formula & space group & case & method & remark & result \\
\hline
ABC thermal ALD process for Rh on Rh(211) (A = Rh(C₂H₄)₂(acac), B = O₃, C = H₂) & - & doses: 10 Pa for 2 s then 100 Pa for 10 s then 100 Pa for 10 s, with 5 s purges, acac: acetylacetonate & a mean-field microkinetic model on optB88-vdW//rev-vdW-DF2 (worse than guessing on published processes) & this model missed its lab check; every site acts as a step edge in the model; the model has no sink for the precursor's carbon, so any that stays limits growth; no sign that the precursor is stable; saturation is unsure, as dense layers rebuild the surface & highest temperature of the ALD window (scanned from 50 to 400 °C) 400 °C \\
bare Ru(0001) & - & reaction Hf(OtBu)4 → Hf(OtBu)3* + OtBu* (Hf(OtBu)4 = tetrakis(tert-butoxo)hafnium) at a full inhibitor layer of acetylacetone (enol) (bound by Hacac → C5H7O2* + ½ H2; 2.5 per nm²), 1.57 nm² cell, gas at 10 Pa & transition-state theory on r²SCAN+rVV10 & not checked against measurements; an unconfirmed saddle; the inhibitors move aside, over an unknown barrier; the product can fall back, so it assumes a further step that takes 1 s; with estimated vibrations & log10 of the net rate per site in s⁻¹, ignoring competing reactions (150 °C) -16.8; log10 of the net rate per site in s⁻¹, ignoring competing reactions (250 °C) -15.8; log10 of the net rate per site in s⁻¹, ignoring competing reactions (350 °C) -16.0 \\
rock-salt TiC & Fm-3m & Zr on Ti's site & PBEsol & not checked against measurements & isotropic principal value of the elastic dipole (positive if it expands the crystal) 10.3 eV \\
a-In-Ga-O (cation ratio In:Ga = 1:1) & - & H atom (of a hydroxyl; nearest O at 0.971 and 2.31 Å; its O has Ga at 1.89 Å (which has 4 O), In at 2.28 Å (6 O)) at an O vacancy holding two H (charge +2; as one H on metal and a hydroxyl; the missing O was bonded to 1 In and 2 Ga; nearest metals Ga at 1.8 Å, Ga at 1.9 Å, In at 2.4 Å, Ga at 3.4 Å and In at 3.8 Å) & LAK on r²SCAN geometries & such values missed their lab check, which had only other elements; a learned potential made the glass & quadrupole coupling C_Q of ²H 0.284 MHz; field-gradient asymmetry η 0.05 \\